First-principles data

| Compound | Symmetry | Functional | Result |
|---|---|---|---|
| CoLiRbCl4 | #11 | r2SCAN+U+rVV10 shifted to the HSE06 gap | static refractive index n(0) 1.67; electronic dielectric constant 2.79; index of refraction at 589 nm 1.69; long-wavelength birefringence 0.025; birefringence at a wavelength of 589 nm 0.026; Abbe number 42 |
| KSb2O4H2Te2 | #148 | r2SCAN shifted to the HSE06 gap | static refractive index n(0) 3.11; electronic dielectric constant 9.70; index of refraction at 589 nm 3.01; long-wavelength birefringence 0.126; birefringence at a wavelength of 589 nm 0.124; threshold energy for direct absorption of 1 per micrometer 1.13 eV |
| In4Ni2Y3 | #174 | r2SCAN | formation energy -0.59 eV/atom |
| La3CoSi3 | C2/m | r2SCAN | silicon 3p occupation number per atom 2.9; Si 3p-band center vs. E_F (occupied states) -2.46 eV |
| AmCs5O6 | #12 | r2SCAN | hole effective mass along [010] 10 mₑ; effective hole mass along a direction tilted 16° from the normal to the b–c plane 10 mₑ; effective mass of holes at 16° to the c-axis 23 mₑ |
| Rh3TlSnS2 | R-3m | HSE06 | calculated VBM–CBM gap 0.38 eV |
| V5TlSe8 | #8 | r2SCAN | magnitude of the V spin magnetic moment with spin-orbit coupling 1.85 Bohr magnetons; total spin moment (SOC included) 10.00 μB per formula unit |
| W2AgCaO8 | #2 | r2SCAN | formation energy -2.21 eV/atom |